Calculated properties

Within HSE06 on r2SCAN geometries, an O atom (bonded to 3 In and 1 Zn; 2.69 Å from the defect) at an O vacancy holding one H (charge -1; as H on metal; the missing O was bonded to 3 In; nearest metals In at 2.0 Å, In at 2.2 Å, In at 2.3 Å, Ga at 3.2 Å and Zn at 3.6 Å) in InGaZnO4 (amorphous, low density, 4.75 g/cm³) (remark: such values missed their lab check; a learned potential made the glass; it may ionize in a larger cell; metals trap two of the electrons, and in HSE06 such forms are almost never as stable as charge +1) is found to have a ¹⁷O quadrupole coupling constant (C_Q) of 1.98 MHz.